Simulation summary

SevenNet-0 (machine-learned potential) run on Hf₄Zr₃N₇ (space group C2/m, No. 12), V_N (q = 0) center (site 2 of 4), relative to the pure elements, supercell of 42 atoms finished: ΔEf = 3.26 eV